Calculations on Na3MnH6 (space group R-3) with CHGNet 0.3.0 (machine-learned potential) (remark: without LO-TO splitting) yield a highest-frequency Γ mode without LO–TO splitting of 2084 cm-1.
Calculations on Cd4HgSe5 (space group R3m) (pressurized to 8 GPa) with PBEsol (remark: without LO-TO splitting) yield a highest-frequency Γ mode without LO–TO splitting of 227 cm-1.